Computed values

We ran r2SCAN+rVV10 on the cadmium thallium antimonide CdTlSb (space group P63/mmc, hexagonal) and found that its calculated VBM–CBM gap is 0.0 eV. We ran r2SCAN+rVV10 on rubidium tin bromide (RbSnBr3) (space group Pnma, orthorhombic) and found that its net magnetization is 0.0 μ_B/atom. When AcLa3O4F4 (space group R3m, rhombohedral) is calculated with HSE, the calculated VBM–CBM gap is 5.7 eV. When zinc acetylide (ZnC2) (space group P-3m1, trigonal) is calculated with LDA, the mass per unit volume is 4.45 g/cm^3 and the DOS(EF) is 0.12 per eV per atom. We ran r2SCAN+rVV10 on ZrTh2N3Br3 (space group Pmmn, orthorhombic) and found that its net magnetization is 0.0 μ_B/atom. We ran r2SCAN+rVV10 on Pt2Pb (space group Fd-3m) and found that its volume is 19 Å³ per atom. We ran r2SCAN+U on the lithium iron niobium oxide LiFe2NbO6 (space group R-3, rhombohedral) and found that its formation energy is -2.1 eV atom⁻¹. When Li4PaAgSi3 (space group Pmm2) is calculated with r²SCAN, the mass per unit volume is 5.18 g/cm^3, the E_hull (compound itself excluded from the hull) is 45 meV atom⁻¹, the atomisation energy per atom is 3.58 eV atom⁻¹ and the DOS(EF) is 0.36 per eV per atom. When the Th-Re-Tc compound Th2Re3Tc (space group P63/mmc, hexagonal) is calculated with r²SCAN, the formation energy is -0.1 eV atom⁻¹. We ran r2SCAN+rVV10 on BaAg2S2 (space group R-3m) and found that its net magnetization is 0.0 μ_B/atom. We ran r²SCAN on scandium monosulfide (ScS) (space group P63/mmc, hexagonal) and found that its net magnetization is 0.0 μ_B/atom. We ran HSE on the potassium lithium copper fluoride K2LiCuF6 (space group Fm-3m, cubic) and found that its formation energy is -2.5 eV atom⁻¹. We ran r²SCAN on the niobium osmium antimonide NbOsSb (space group F-43m, cubic) and found that its formation energy is -0.4 eV atom⁻¹. We ran GW (G0W0 from r2SCAN) on PdBrCl (space group P3m1, trigonal) and found that its calculated VBM–CBM gap is 2.2 eV. When B2 AgMg is calculated with r²SCAN, the solar absorptance of a flat surface is 18 %, the localized surface plasmon resonance quality factor −ε1/ε2 at 633 nm is 0.47, the R(633 nm) is 63 %, the light transmittance τv of a layer of thickness 10 nm under daylight illumination is 19 %, the ΔR between polarizations at 633 nm is 0 points and the intermediate principal plasma energy normalized to the largest is 1. We ran GW (G0W0 from r2SCAN) on Pb3SrGeSe5 (space group R3m, rhombohedral) (start: r²SCAN) and found that its calculated VBM–CBM gap is 1.1 eV. When CdHTeF (space group P6cc, hexagonal) is calculated with r²SCAN, the calculated VBM–CBM gap is 1.3 eV. When alpha-silver gallium oxide (space group R-3m, rhombohedral) (temperature: 300, doping: 20) is calculated with scattering in proportion to the density of states in r2SCAN with spin-orbit coupling, the thermoelectric power for 10²⁰ electrons/cm³ at 300 K assuming a relaxation time inversely proportional to the density of states is -30 μV/K and the thermoelectric power for 10²⁰ holes/cm³ at 300 K in the DOS scattering model is 253 μV/K. We ran r²SCAN on CsPd4SiP2 (space group P4/mmm) and found that its formation energy is -0.5 eV atom⁻¹. We ran HSE on aluminum oxide chloride (AlOCl) (space group Pca21, orthorhombic) and found that its calculated VBM–CBM gap is 5.6 eV. We ran r2SCAN+rVV10 on the cesium copper iodide CsCuI2 (space group I-4m2, tetragonal) (non-spin-polarized) and found that its volume is 36 Å³ per atom. When PbGe4S5 (space group P3m1, trigonal) is calculated with vdW-DF3-opt2, the volume is 22 Å³ per atom. We ran HSE on the thallium scandium indium chloride Tl2ScInCl6 (space group Fm-3m, cubic) and found that its calculated smallest valence-to-conduction band separation at the same k-point is 2.83 eV. When chalcopyrite silver aluminum diselenide is calculated with r2SCAN+rVV10, the formation energy is -0.7 eV atom⁻¹.